[DFT (LDA)] WSe2 6-layer with stacking sequence AbA/BcB/CaC/BcB/CaC/BcB, sites lettered from the bottom, anions in capitals (remark: not checked against measurements): lattice constant (fixed at the lone layer's) = 3.252 Å, electrostatic potential step (vacuum above minus below) = -65.9 mV, out-of-plane 2D polarization (positive upward) = -0.583 pC/m
[G0W0@ωB97X-D3(BJ)//ωB97X-D3(BJ)] gaseous NbCl4(OiPr), name: tetrachloro(isopropoxo)niobium (remark: not checked against measurements): binding energy of occupied level 13 (counted from the highest, with levels of like energy grouped) = 15.8 eV, binding energy of occupied level 14 (counted from the highest, with levels of like energy grouped) = 16.4 eV, binding energy of occupied level 15 (counted from the highest, with levels of like energy grouped) = 17.5 eV, binding energy of occupied level 16 (counted from the highest, with levels of like energy grouped) = 20.2 eV, binding energy of occupied level 17 (counted from the highest, with levels of like energy grouped) = 23.2 eV, binding energy of occupied level 18 (counted from the highest, with levels of like energy grouped) = 24.3 eV
[DFT-PBEsol] N diffusion along the Σ7 (21-30)[0001] symmetric tilt grain boundary in hcp Ru (remark: the same calculation in r2SCAN missed its lab check): activation energy including any defect formation (along [0001]) = 0.63 eV, activation energy including any defect formation (along [4-510]) = 1.94 eV, activation energy in the easiest direction minus the bulk's = -0.44 eV, activation energy in the easiest direction minus the bulk's, plus the segregation energy = -2.18 eV
[DFT-r2SCAN] Cr solute at the Σ13 (510)/[001] symmetrical tilt grain boundary of bcc Mo, one solute atom per 0.76 nm² (remark: this method missed its lab check): segregation energy from a substitutional site in bulk Mo (negative if bound) (most stable site) = -0.48 eV
[DD-r²SCAN] β-Ga2O3 (C2/m), Cd replacing Ga, on the Ga site with 6 O neighbours at a mean 2.00 Å, net spin 1 μB at charge 0 and 0 μB at charge -1 (remark: the host also self-traps holes; from an extrapolated curve; such barriers missed their lab check, and real ones can be far lower): classical capture barrier from the configuration-coordinate curves (hole capture at charge -1) = 0.25 eV
[LAK on r²SCAN geometries] amorphous InGaZnO_x (In/Ga/Zn molar ratio 1/1/2), H atom (of a hydroxyl; nearest O at 0.996 and 1.65 Å; its O has Ga at 1.85 Å (which has 4 O), Zn at 1.97 Å (4 O)) at interstitial H (charge -1; as a hydroxyl; nearest metals Ga at 2.3 Å, Zn at 2.5 Å, Ga at 2.5 Å, Ga at 2.8 Å and Zn at 3.0 Å) (remark: such values missed their lab check, which had only other elements; a learned potential made the glass; metals trap two of the electrons, and in HSE06 such forms are almost never as stable as charge +1; includes a lasting rearrangement of the glass): quadrupole coupling C_Q of ²H = 0.197 MHz, field-gradient asymmetry η = 0.12
[PBE0-D3(BJ) on r²SCAN+rVV10 geometries] a-Si2N2O, reaction Si-N + H2S → Si-SH + H-N of one molecule with one Si-N bond, at one 1.87 Å bond picked for a low transition state and for a low product, with the attacked Si bonded to 1 O and 3 N, and the leaving N to 3 Si at angles of 89° and 153° to the bond (remark: a learned potential made the glass; a higher saddle may lie on the way): calculated gap of the cell at Γ (at the transition state) = 5.14 eV
[r²SCAN ΔSCF on r²SCAN+rVV10 geometries] hydroxylated m-HfO2(001) slab with 7.6 bridge-bonded OH per nm² of surface, surface Hf atom (bonded to 6 O, and to N of the adsorbate; 0.9 Å below the adsorbate-free surface's top heavy atom) beside the adsorbed product of the step O-H* + Ta(NtBu)(NEt2)3 → O-Ta(NtBu)(NEt2)2* + HNEt2, coverage 0.95 per nm² (remark: its lab check passed, but had no case like this; its calibration, in a metal, may not carry over; the product may have lower forms; less sure for a transition metal in a compound): core-level Hf 4f7/2 binding energy (from the vacuum level of the adsorbate-free surface, calibrated to one measured line) = 21.32 eV
[rev-vdW-DF2] α-cristobalite SiO2(101) surface with 4.9 single silanol groups per nm², band of the antisymmetric deformation of CH3 bonded to Si (6 modes per cell) at the reacting site before the step O-SiMe3* + MoO2Cl2 → O-MoO2Cl* + SiMe3Cl (earlier: SiMe3(NMe2) binds at O-H and loses NMe2 as HNMe2), 1.6 nm² cell (remark: such values missed their lab check in r2SCAN+rVV10): harmonic wavenumber (intensity-weighted mean) = 1414 cm-1
[rev-vdW-DF2] a-InGaZnO4 (6.9 OH/nm²), band of the Ga-O stretch of OH bonded to Ga and Hf (one mode per cell) at the reacting site after the step O-H* + HfCl4 → O-HfCl3* + HCl, 1.2 nm² cell (remark: such values missed their lab check in r2SCAN+rVV10; one small patch, and a learned potential made the glass; the product may have lower forms): harmonic wavenumber = 483 cm-1
[LAK on r²SCAN geometries] amorphous In-Ga-Zn oxide (In:Ga:Zn = 2:3:1), Ga atom (bonded to 4 O and 1 H; to 4 O without the defect; 2.04 Å from the defect) at interstitial H (charge -1; as H on metal; nearest metals Zn at 1.7 Å, Ga at 2.0 Å, In at 2.2 Å, In at 2.3 Å and Zn at 2.9 Å) (remark: such values missed their lab check; a learned potential made the glass; usually not the lowest form at this charge): quadrupole coupling C_Q of ⁷¹Ga = 14.0 MHz
[r²SCAN+rVV10] rutile TiO2 with 2 In for Ti and 2 interstitial H in 8 formula units, lowest arrangement found, stress-free, space group Pm (remark: not checked against measurements; another form of the cell is lower in this method): share of O in the valence band edge = 0.98, share of Ti in the conduction band edge = 0.79, share of In in the conduction band edge = 0.13, share of O in the conduction band edge = 0.08
[rev-vdW-DF2] solid Mg(C8H20N2)(hfac)2 (C8H20N2 has SMILES CCN(CC)CCN(C)C), molecular crystal, space group P21/c, 4 formula units per primitive cell, an ordered model of a disordered crystal (remark: this method missed its lab check on differences between like compounds; probably too high, as the crystal has no thermal expansion or disorder): sublimation entropy at 298 K and 1 bar = 258 J/(mol K)
[PBEsol on r²SCAN+rVV10 geometries] unsupported (100) nanosheet comprising 6 cationic layers of orthorhombic Pca21-ZrO2, polar axis c, 1×2 cell, bare, doped with 1 N for O and 1 F for O per 51 Å² cell, dopants in the outermost cation layer (remark: not checked against measurements): solution energy (taking up HF and NH3 and giving off H2O) = 0.936 eV per N, change on doping in the vacuum-level step (face near the dopants minus far face) = -0.38 eV
[LAK on r²SCAN geometries] a-InZnO (In:Zn = 5:1), O atom (bonded to 4 In; 3.81 Å from the defect) at an O vacancy (charge +2; the missing O was bonded to 2 In and 1 Zn; nearest metals Zn at 2.3 Å, In at 2.5 Å, In at 2.9 Å, Zn at 3.2 Å and In at 3.2 Å) (remark: such values missed their lab check; a learned potential made the glass): quadrupole coupling C_Q of ¹⁷O = 3.94 MHz
[r²SCAN+rVV10] AlN(10-10), with one NH2 on each top Al and one H on each top N, surface N atom (bonded to 3 Al, and to Mg of the adsorbate; 1.7 Å below the adsorbate-free surface's top heavy atom) beside the adsorbed product of the step N-H* + MgCp2 → N-Mg(C5H5)* + CpH, coverage 1.08 per nm² (remark: the product may have lower forms): shortest bond length N-Al = 1.87 Å, longest bond length N-Al = 1.88 Å, bond length N-Mg (to the adsorbate) = 2.14 Å
[HSE06 on r²SCAN geometries] a-InGaO (In:Ga = 2:1), Ga atom (bonded to 5 O at 1.86 to 2.08 Å) (the higher in coupling of 2 such), defect-free, quenched sample 4 (remark: such values missed their lab check; a learned potential made the glass): quadrupole coupling C_Q of ⁷¹Ga = -24.8 MHz
[TASK on r²SCAN geometries] Si_Ge-doped rutile-type GeO2 (P42/mnm) at 6.25% Ge-site occupancy (2.2×10^21 cm^-3), periodic array of neutral dopants, at the undoped r2SCAN lattice, no spin-orbit coupling (remark: not checked against measurements): band velocity relative to the undoped band's (corrected for the array's band folding, conduction band, at the level that one electron per dopant would reach) = 0.99, spectral weight kept by the unfolded band (conduction band, at the level that one electron per dopant would reach) = 97 %, share of the band on Si (conduction band, at the level that one electron per dopant would reach) = 0.8 %, share of the band on the replaced atom before doping (conduction band, at the level that one electron per dopant would reach) = 3.5 %
[ωB97M-V/SMD//B3LYP-D4 with no outer waters] aqueous binding of HPO4²⁻ to [Pb(H2O)6]²⁺ yielding [Pb(HPO4)(H2O)4] + 2 H2O, ligand, in any protonation state: phosphate (remark: this method missed its lab check; the method's mean absolute error on like measurements is 9.3 log units): log10 of the binding constant at 25 °C = 13.3, standard Gibbs energy of reaction at 25 °C = -76.0 kJ/mol
[RPBE//rev-vdW-DF2] SiHCl* → SiCl* + H* on Si-precovered Co/Si-terminated CoSi(100) (13.7 Si/nm²), 1.17 nm² cell (remark: the surface itself rearranges): activation barrier from the adsorbed reactant = 0.46 eV, reverse activation barrier from the separately adsorbed products = 1.20 eV, energy of the transition state less that on the clean surface, both relative to the gas = 0.59 eV
[G0W0@ωB97X-D3(BJ)//ωB97X-D3(BJ)] gaseous NbF, name: niobium monofluoride (remark: not checked against measurements): binding energy of occupied level 7 (counted from the highest, with levels of like energy grouped) = 34.4 eV, binding energy of occupied level 8 (counted from the highest, with levels of like energy grouped) = 38.2 eV, binding energy of occupied level 9 (counted from the highest, with levels of like energy grouped) = 39.0 eV
[LDA on r²SCAN+rVV10 geometries] orthorhombic (Pca2_1) ZrO2(001) ferroelectric capacitor with Mo(110) electrodes at zero bias, 8 cation planes thick, bcc Mo strained to fit the film, abrupt single-domain model, polarization counted from cubic fluorite, with 1 O removed for each outermost cation at its top interface (remark: not checked against measurements; an energy is sensitive to the k-mesh): energy difference between the polarities (polarized up minus down) = 0.17 J/m²
[rev-vdW-DF2//r²SCAN+rVV10] SnF4(001), reaction Sn* + 4 F* + 4 Ga(NMe2)3(g) → Sn vacancy + Sn(NMe2)4(g) + 4 GaF(NMe2)2(g) at a top Sn atom (originally bonded to 6 F), 1.65 nm² cell (remark: r2SCAN+rVV10 missed its lab check on which materials etch): overall reaction energy per atom removed = 2.63 eV
[RPBE on rescaled r²SCAN geometries (VASP)] Al3Sc (Pm-3m), Si solute atom at an Al lattice site, coherent TB on (111),, a mirror twin, relative to its site in the bulk (remark: not checked against measurements): site energy (0.0 Å from the fault's middle, beside 8 Al and 4 Sc) = -0.150 eV, site energy (2.3 Å from the fault's middle, beside 8 Al and 4 Sc) = 0.008 eV
[DFT-HSE06] wurtzite ZnO with Ce on 2.08% of the cation sites and compensating vacancies on 2.08% of the cation sites, stress-free, one quasi-random Zn46CeO48 cell (remark: not checked against measurements): static permittivity perpendicular to c (at fixed strain) = 9.17, static permittivity along c (at fixed strain) = 9.67
[RPBE//rev-vdW-DF2] the reaction Ir(acac)3* → Ir(CH3C(O)CC(CH3)O)(acac)2* + H* on Ir(111) precovered with 3.7 CH3 per nm², 1.61 nm² cell, acac: acetylacetonate (remark: the reactant is unbound in this method, so this means little): activation barrier from the adsorbed reactant = 0.55 eV
[HSE06-D3(BJ)//r²SCAN+rVV10 with a ωB97M-V cluster correction] otherwise H-covered Ge(001)-2×1, reaction GeH3SiH3(g) → GeH3* + SiH3* (dissociative adsorption) at the two atoms of one dimer (bare Ge and bare Ge), 2.56 nm² cell (remark: r2SCAN+rVV10 missed its lab check on barriers): activation barrier (from the adsorbed state) = 0.52 eV, transition-state energy (relative to the separated reactants) = -0.15 eV, reverse barrier = 2.14 eV, overall barrier (largest rise from any state to a later one) = 0.52 eV
[DFT-r2SCAN] a-GaZnO (Ga:Zn = 5:1), O atom (bonded to 2 Ga and 2 Zn at 1.88 to 2.30 Å), defect-free, quenched sample 5 (remark: such values missed their lab check; a learned potential made the glass): quadrupole coupling C_Q of ¹⁷O = -3.16 MHz, field-gradient asymmetry η = 0.59
[rev-vdW-DF2] reaction Ni(EtCp)2* → Ni(EtCp)* + (EtCp)* on Ni/Si-terminated NiSi(111) precovered with 2.6 H per nm², 1.54 nm² cell (remark: this method missed its lab check on clean surfaces' barriers; any barrier to entering the layer is left out; DFT didn't follow the whole path): energy of the transition state relative to the gas-phase reactant = -0.39 eV
[PW6B95-D3(BJ)//ωB97X-D3(BJ)] the gas-phase protolysis ZrCl4 + HN(CH3)2 → Zr(N(CH3)2)Cl3 + HCl (remark: the same calculation in ωB97M-V missed its lab check on activation energies; the saddle lies below the separated products): activation enthalpy at 298 K (from separated reactants, singlet path) = 55.7 kJ/mol
[HSE06 + one-dimensional multiphonon theory] 4H-SiC (P6_3mc), C-on-Si antisite complexed with a F interstitial defect, on the hexagonal site of Si, net spin 1 μB at charge 0 and 0 μB at charge -1, in a metastable form at charge -1 (remark: one charge is never the lowest (negative U); the pair isn't bound at some charges; from an extrapolated curve; other routes probably dominate; such values missed their lab check badly, and real capture can be far faster): direct multiphonon capture cross-section at 300 K (hole capture at charge -1) = 2.4e-21 cm², direct multiphonon capture cross-section at 150 K (hole capture at charge -1) = 2.6e-22 cm², direct multiphonon capture cross-section at 450 K (hole capture at charge -1) = 2.3e-20 cm², direct multiphonon capture coefficient at 300 K (hole capture at charge -1) = 2.2e-14 cm³/s, activation energy of the capture cross-section near 300 K (hole capture at charge -1) = 0.13 eV
[PBE0-D3(BJ) on r²SCAN+rVV10 geometries] hydrogenated amorphous silicon, with 10% H (modelled as H12Si108), reaction Si-H + H2S → Si-SH + H2 of one molecule with one Si-H bond, at one 1.5 Å bond picked for a low product, with the attacked Si bonded to 1 H and 3 Si, and the leaving H to 1 Si (remark: not checked against measurements; a learned potential made the glass; other bonds change too; some cells of the glass have a lower form): energy of the molecule beside the bond before it reacts (relative to the free gas and the empty glass) = -0.59 eV